When Ta₂TiVSi₄ [No. 25] is calculated with r²SCAN, the enthalpy of formation is -0.32 eV/atom.
We ran HSE06 on CsRb3K2Tl2Te4 [Pm] and found that its cell volume per atom is 48.0 Å³/atom.
We ran r²SCAN on ordered Hg₀.₆Zn₀.₄Te [No. 119] (+1.2% [001] uniaxial strain) (remark: without LO-TO splitting) and found that its highest phonon wavenumber at q = 0 (without LO–TO splitting) is 180 cm-1.
We ran PBEsol on B₃PAsSb [No. 156] and found that its calculated band-gap energy is 0.37 eV.